DFT-r2SCAN run on Mo2NbTi2 (R-3m) finished: per-atom electron population of the occupied Ti(3d) states = 2.8, Ti 3d-band center vs. E_F (occupied states) = -1.47 eV, per-atom electron population of the occupied Nb(4d) states = 4.3, Nb 4d-band center vs. E_F (occupied states) = -1.95 eV, per-atom electron population of the occupied Mo(4d) states = 5.4, Mo 4d-band center vs. E_F (occupied states) = -1.90 eV
r2SCAN+rVV10 run on AcCe2Rb3Te6 (C2/m) finished: per-atom electron population of the occupied Ac(5f) states = 0.4, band center ε_5f − E_VBM of occupied Ac states = -2.74 eV, per-atom electron population of the occupied Te(5s) states = 1.7, band center ε_5s − E_VBM of occupied Te states = -10.28 eV, per-atom electron population of the occupied Te(5p) states = 4.8, band center ε_5p − E_VBM of occupied Te states = -1.92 eV
r2SCAN+rVV10 run on RbNaZrS3 (C2/c) finished: per-atom electron population of the occupied Rb(4p) states = 6.0, band center ε_4p − E_VBM of occupied Rb states = -9.97 eV, per-atom electron population of the occupied Zr(4d) states = 2.6, per-atom electron population of the occupied S(3p) states = 4.9, band center ε_3p − E_VBM of occupied S states = -1.62 eV
DFT-r2SCAN run on GaIn2Zn (P4/mmm) finished: per-atom electron population of the occupied Ga(4s) states = 1.4, Ga 4s-band center vs. E_F (occupied states) = -4.92 eV, per-atom electron population of the occupied Ga(4p) states = 1.7, Ga 4p-band center vs. E_F (occupied states) = -3.95 eV